Simulation summary

r2SCAN-D4//PBE0-D3(BJ) gives the gas-phase reaction Mo(NtBu)2(NMe2)2 + HF → Mo(NtBu)2F(NMe2) + HNMe2 (remark: not checked against measurements) a heat of reaction at 298 K (ΔH, negative if exothermic) of -65.6 kJ/mol.

r²SCAN predicts that an In atom (bonded to 5 O; to 6 O without the defect; 3.31 Å from the defect) at interstitial H (charge +1; as a hydroxyl; nearest metals In at 2.6 Å, Zn at 2.6 Å, In at 2.7 Å, In at 2.9 Å and In at 3.0 Å) in amorphous indium zinc oxide with an atomic In:Zn ratio of 1:1 (remark: such values missed their lab check, which had only other elements; a learned potential made the glass; includes a lasting rearrangement of the glass) has a QCC C_Q for In-115 of -151 MHz and an EFG tensor asymmetry of 0.28.

rev-vdW-DF2 predicts that the reaction Ir(EtCp)(cod)(g) + 27/8 HCHO(g) → Ir(s) + 21/8 cyclo[C(CHCH3)CHCHCHCH](g) + 27/8 H2O(g) (cod: 1,5-cyclooctadiene) (remark: this method missed its lab check, putting depositions too far uphill) has a ΔE_elec of reaction of -1.55 eV, a thermodynamic driving force as ΔG of reaction at 200 °C, each gas at 1 bar of -3.07 eV, a thermodynamic driving force as ΔG of reaction at 300 °C, each gas at 1 bar of -3.39 eV and a thermodynamic driving force as ΔG of reaction at 400 °C, each gas at 1 bar of -3.71 eV.

LDA gives wurtzite GaN with Mg on 16.7% of the cation sites and Ge on 16.7% of the cation sites (stress-free, one quasi-random Ga32Mg8Ge8N48 cell, single domain) (remark: not checked against measurements) a piezoelectric coefficient e33 of 0.92 C m⁻², a piezoelectric coefficient e31 of -0.47 C m⁻², a piezoelectric coefficient e15 of -0.33 C m⁻² and an effective thin-film piezoelectric coefficient e31,f of -0.73 C m⁻².

rev-vdW-DF2 gives Si2Cl6* on Co/Si-terminated CoSi2(110) (remark: this method missed its lab check on binding energies) an adsorption free energy in the harmonic approximation at 200 °C and 10 Pa of 0.73 eV, an adsorption free energy in the harmonic approximation at 300 °C and 10 Pa of 0.99 eV and an adsorption free energy in the harmonic approximation at 400 °C and 10 Pa of 1.25 eV.

transition-state theory on optB88-vdW//r2SCAN+rVV10 predicts that the reaction Ge2H6 → GeH2(GeH3)* + H* (opening one of the surface's Si-O bonds) on dried amorphous SiO2, with strained, exposed Si and 1.4 free OH per nm² (1.45 nm² cell, gas at 10 Pa) (remark: r2SCAN+rVV10 missed its lab check on sticking probabilities; one patch of a glass that a learned potential made; the slab has a lower form) has an Arrhenius activation energy at 250 °C, relative to the adsorbed state of 0.61 eV, a log10 of the rate constant from the adsorbed state in s⁻¹ at 250 °C of 5.3, a log10 of the rate constant of the reverse reaction in s⁻¹ at 250 °C of 2.0 and a log10(r_fwd / s⁻¹) per site at 250 °C, reverse reaction neglected of -0.9.

ωB97X-D3(BJ) gives gaseous Ta(OH)4⁺ (singlet, cation of: tetrahydroxotantalum) a Ta–O interatomic distance (central atom to ligand) of 1.829 angstrom, a min ∠O-Ta-O of 109 deg and a widest O–Ta–O angle of 110 deg.

DD-r2SCAN predicts that the point defect Ag_{Ga} in InGaZnO4 (P2/m) (ordered-cation model, N↑ − N↓ equivalent to 1 μB at q = +1 and 0 μB at q = 0) (remark: such values missed their lab check) has a FWHM at 0 K of the luminescence from electron capture by a centre of charge +1 of 0.44 eV.

transition-state theory on HSE06-D3(BJ)//r2SCAN+rVV10 predicts that the reaction SiCl2(g) + Cl* → SiCl3* (insertion in a surface bond) at a surface Si atom that is rebonded to a step on stepped Cl-covered Si(001)-(2×1) with SB steps of the rebonded type (4.73 nm² supercell) (remark: not checked against measurements) has a base-10 logarithm of the per-site rate (s⁻¹, per free site) of barrier crossing from the gas at 1 Torr and 400 °C of 1.6, a base-10 logarithm of the per-site rate (s⁻¹, per free site) of barrier crossing from the gas at 1 Torr and 600 °C of 1.5, a base-10 logarithm of the per-site rate (s⁻¹, per free site) of barrier crossing from the gas at 1 Torr and 800 °C of 1.5, a base-10 logarithm of the per-site rate (s⁻¹, per free site) of barrier crossing from the gas at 1 Torr and 1000 °C of 1.6, a log10[k(400 °C)/s⁻¹], starting from the adsorbed state of 7.4 and a log10[k(600 °C)/s⁻¹], starting from the adsorbed state of 8.7.

LC-ωPBE-D3(BJ)/SMD//B3LYP-D4 with no outer waters predicts that the aqueous conversion of [Ga(HP2O7)(OH)(H2O)3]⁻ (octahedral, singlet, ligand bound by 2 phosphoryl O, protonated at phosphoryl O) to [Ga(H2P2O7)(OH)2(H2O)2]⁻ (octahedral, singlet, ligand bound by 2 phosphoryl O, protonated at phosphoryl O ×2) (balanced by liquid water; ligand, in any protonation state: pyrophosphate) (remark: not checked against measurements) has a standard Gibbs energy change (ΔG°, 25 °C) of 2.5 kJ/mol.

PBE0-D3(BJ)//ωB97X-D3(BJ) predicts that the gas-phase ion-pair formation e⁻ + AsOF → AsF⁺ + O⁻ + e⁻ (remark: not checked against measurements) has a thermodynamic threshold energy at 0 K of 13.34 eV.

r2SCAN on r2SCAN+rVV10 geometries gives the reaction Si-CH3 + H2 → Si-H + CH4 of one molecule with one Si-CH3 bond in amorphous hydrogenated silicon carbonitride (a-SiCN:H) containing 39 at.% hydrogen (Si36N22C28H54 model) (single typical site, bond length 1.88 Å, first shell of target Si: 4 C, of leaving C: 3 H and 1 Si, angles to the bond at C: 107°, 113°, 115°) (remark: not checked against measurements; the glass is a bond-switching model) an energy of the molecular precursor state relative to the gas-phase molecule plus the empty glass of -0.03 eV.